Computed values

Within r²SCAN+SOC, Ru2IrSi3 [P4/mmm] is found to have an average volume per atom of 12.7 Å^3/atom.
Within DFT-PBEsol, orthorhombic Al3InCu2 [Fmm2, orthorhombic] is found to have an average volume per atom of 15.7 Å^3/atom.